Task: estimate the r²SCAN result for Cu2PdGeO5 [P2/m].
Answer: largest site-resolved magnetic moment 0.57 μB, magnetisation μ0M 0.00 T, abs(P(EF)) 0.00 % and energy gain of the FM state over the most stable alternative spin configuration -15.9 meV per magnetic atom